Crystal; Case; Functional; Remark; IIR per cell (E ⊥ surface) [km/mol]
Si(100)-(2×1), with one H on each dimer atom; band of the symmetric Hf-Cl stretch of Cl bonded to Hf (one mode per cell) at the reacting site after the step Si-H* + HfCl4 → Si-HfCl3* + HCl, 1.2 nm² cell; r2SCAN+rVV10; "not checked against measurements; this method's intensities are noisy on Si and Ge, and weak ones by twofold or more; the product may have lower forms"; 8.1
amorphous SiO2 slab bearing 4.1 OH per square nanometer of surface; "band of the C-H stretch of CH2 bonded to C and N (the lower in wavenumber of 2 such; one mode per cell) at the reacting site before the step O-H* + O-Hf(NEtMe)3* → (O)2Hf(NEtMe)2* + HNEtMe (earlier: Hf(NEtMe)4 binds at O-H and loses NEtMe as HNEtMe), 1.5 nm² per periodic cell"; r2SCAN+rVV10; "not checked against measurements; one small patch, and a learned potential made the glass"; 3.1
bare AlN(10-10); "band of the umbrella of CH3 bonded to Si (mixed with the umbrella of CH3 bonded to Al and Si; 2 modes per cell) at the reacting site after the step SiMe3(NMe2) → SiMe3* + NMe2*, 0.9 nm² per periodic cell"; r2SCAN+rVV10; "not checked against measurements; the product may have lower forms"; 12
β-Si3N4(0001) (NH2: 6.0 nm⁻², NH: 6.0 nm⁻²); "band of the rock of NH2 bonded to Si (the highest in wavenumber of 3 such; one mode per cell) at the reacting site after the step N-H* + Hf(NEtMe)4 → N-Hf(NEtMe)3* + HNEtMe, 1.5 nm² per periodic cell"; rev-vdW-DF2; "not checked against measurements; the product may have lower forms"; 1.4
α-Al2O3(0001) (hydroxylated, bridging OH: 15.3 nm⁻²); "band of the bend of OH bonded to Hf (mixed with the bend of OH bonded to two Al; one mode per cell) at the reacting site after the step O-HfCl3* + H2O → O-HfCl2(OH)* + HCl (earlier: HfCl4 binds at O-H and loses Cl as HCl), 1.4 nm² per periodic cell"; r2SCAN+rVV10; "not checked against measurements; the product may have lower forms; less sure, as it couples to atoms that were held"; 1.4
amorphous Si2N2O at surface coverages of 1.7 nm⁻² for NH2, 3.4 nm⁻² for OH and 3.4 nm⁻² for NH; "band of the bend of OH bonded to Si (the highest in wavenumber of 3 such; 2 modes per cell), 1.2 nm² per periodic cell"; r2SCAN+rVV10; "not checked against measurements; one small patch, and a learned potential made the glass"; 180
OH-covered monoclinic HfO2(-111) (2.3 terminal OH nm⁻², 2.3 bridging OH nm⁻²); band of the Hf-Cl stretch of Cl bonded to two Hf (one mode per cell) at the reacting site after the step O-H* + O-HfCl3* → (O)2HfCl2* + HCl (earlier: HfCl4 binds at O-H and loses Cl as HCl), 1.3 nm² per periodic cell; rev-vdW-DF2; "not checked against measurements; the product may have lower forms"; 9.1